C17H18O5 [C2] / r2SCAN+rVV10 / mean Bader basin volume (C): 8.9 Å³ / mean Bader basin volume (H): 6.8 Å³ / mean Bader basin volume (O): 14.7 Å³